Q: What does ωB97X-D3(BJ) give for gaseous WH2F3⁻ (singlet, anion of: trifluorodihydridotungsten) (remark: a ground state's spin is unsure)?
A: The maximum F-W-H angle is 146 ° and the ∠H–W–H is 68 °.

Task: estimate the ωB97X-D3(BJ) result for gaseous WH2F3 (name: trifluorodihydridotungsten).
Answer: maximum F-W-H angle 119 ° and ∠H–W–H 122 °